Compound  Symmetry  Case  Functional  Result
orthorhombic NiLa5Te2  Pbam  (010)-oriented surface, 6.3 Å slab  HSEsol  electronic DOS in a window of about ±0.2 eV centered on the Fermi energy 0.949 states/eV per atom
Cu3GeO4  Pmn21  (110) surface, 8.3 Å film  LDA  electronic DOS in a window of about ±0.2 eV centered on the Fermi energy 0.548 states/eV per atom; largest on-site spin moment 0.000 μ_B
monoclinic Ag5Pd2La4  P2/m  (100)-oriented surface, 22.1 Å slab  r²SCAN+SOC  electronic DOS in a window of about ±0.2 eV centered on the Fermi energy 0.703 states/eV per atom
orthorhombic PdPt4Zr  Cmcm  (010)-oriented surface, 5.9 Å slab  TASK  electronic DOS in a window of about ±0.2 eV centered on the Fermi energy 0.700 states/eV per atom